SOGGA11 predicts that LiRbGeF6 in P312 (on the lattice of CsLiGeF6) has a calculated band gap of 5.29 eV.
HSE predicts that NbVAu2 in P4/mmm (+0.75% biaxial strain in the (110) plane) has a calculated band gap of 0.00 eV.